Computed values

Calculations on hexagonal ScTiNbB<sub>6</sub> [P6<sub>3</sub>/mmc, No. 194] with r2SCAN meta-GGA yield a formation energy from the elements of -1.01 eV/atom.
Calculations on monoclinic Al<sub>7</sub>O<sub>3</sub>(PO<sub>4</sub>)<sub>5</sub> [C2, No. 5] with HSE06 hybrid DFT yield a calculated energy gap of 6.91 eV.